MgZrNi3ZnSb3 [Cm] by r²SCAN+rVV10 → magnetization M 0.00 μB per atom
Sr7Nb2O12 [R-3] by MS2 → density ρ 5.05 g/cm3
Sr2MgPt2 [Immm] by DFT-r2SCAN → density ρ 7.94 g/cm3, ΔE vs. competing phases 9 meV atom⁻¹, atomization energy per atom 4.16 eV/atom, electronic density of states at the Fermi level N(EF) 0.44 per eV per atom
β-VO(PO4) by DFT-r2SCAN → rigidity modulus 38 GPa, Young's modulus (Y) 90 GPa
Co4Sc3Cr2V3O16(100) [P21], slab: large by the study of adsorption in HSE06 (starting from r²SCAN's structures) → CO adsorption energy (HSE06) -1.29 eV
NbMo6S8 [P1] by DFT-r2SCAN (remark: the magnetic order is undecided) → magnetization M 0.07 μB per atom
CsBa2La4Al3Ti2Ta2O22 [P21/c] by DFT-r2SCAN → Wulff-averaged surface energy 0.60 J m⁻², surface area fraction of the dominant form on the equilibrium crystal shape 69 %, flatness of the Wulff construction 3.87, elongation ratio of the Wulff shape 1, sphericity of the equilibrium crystal shape 0.67, E_form (5 nm NP) -3.351 eV/atom
CaAl2ThO6 [Pmn21] by G0W0 from r²SCAN, before the exciton → one-shot GW bandgap before subtracting the exciton binding energy 8.60 eV
Zn2Ti4N3(0001) [P-3m1], sites: 2 by RPA, on RPBE's structures → RPA adsorption energy of CO -0.23 eV
NaSiNS [Pca21] by derived from HSE06, and from the study of self-trapping (r²SCAN, with the carrier's self-interaction removed), with any spin-orbit correction → calculated Eg (incl. any SOC shift) − STH level depth 3.55 eV
Mg3Pd4Sb [Im-3m] by OFR2 → magnetization M 0.00 μB per atom
MgMnHfO4 [P4122], (001) surface by r²SCAN+U → surface energy 1.35 J m⁻²
BeSiN2 [Pca21] by G0W0 from r²SCAN → minimum vertical band gap from one-shot GW with spin-orbit coupling 6.67 eV, calculated Eg,dir − Eg (G0W0+SOC) 0.00 eV
MgAl2Si10O24 [P1] by DFT-r2SCAN → formation enthalpy -2.98 eV/atom
K4PtO5(11-1) [C2] by DFT-r2SCAN (remark: perhaps lowered by a distortion) → surface energy 0.32 J m⁻²
PrYSiO4Te [Pbcm] by DFT-r2SCAN (remark: 4f moments left out) → magnetization M 0.00 μB per atom
AgTaS3 [Cmcm] by r²SCAN+rVV10 → rigidity modulus 40 GPa, Young's modulus (Y) 106 GPa
TiWRe2(110) [Fm-3m] by DFT-PBEsol → surface energy 3.48 J m⁻²
Pb2InTe2Br [Immm] by r²SCAN+rVV10 → B0 32 GPa
MgCdBe2Te4 [Pc] by derived from a search for surface states (r²SCAN) (remark: may differ on a face or cut of like energy) → surface-to-bulk band gap ratio (semilocal DFT) 93 %
NiCd4(110) [Im-3m], no spin by DFT-r2SCAN → surface energy 0.88 J m⁻²
HfNi6Pd4ZnAl8 [I-4] by DFT-r2SCAN → rigidity modulus 56 GPa, Young's modulus (Y) 152 GPa
Sc3BiAs [Pnma] by DFT-r2SCAN → flatness of the Wulff construction 1.06, surface area fraction of the dominant form on the equilibrium crystal shape 26 %, Wulff-averaged surface energy 0.89 J m⁻², E_form (5 nm NP) -0.823 eV/atom
La3Ni6Zn5 [Immm] by DFT-r2SCAN → B0 92 GPa
Mg3Mn(BF4)8 [C2/m] by r²SCAN+rVV10 → volume per atom 11.1 Å3/atom
Li10BaLa4Al4SiO20(001) [Cm] by DFT-r2SCAN (remark: may be polar) → surface energy 1.32 J m⁻²
NaPt3In5Ga(0001) [P-3m1] by r²SCAN+rVV10 → surface energy 0.24 J m⁻²
Sr2VSbO6 [Cmc21], (010) surface by DFT-r2SCAN → surface energy 0.57 J m⁻²
GaAl3Te6 [P1] by r²SCAN+rVV10 → formation enthalpy -0.49 eV/atom
LaPt4Hg [F-43m], slab: large by RPBE (remark: +0.88 eV and +0.32 eV on other faces) → RPBE adsorption energy of O 0.77 eV
PdRuIr2Te8(30-1) [P21/m] by r²SCAN+rVV10 → work function 5.14 eV
AgAuV2O6 [C2/c] by r²SCAN+U → formation enthalpy -1.65 eV/atom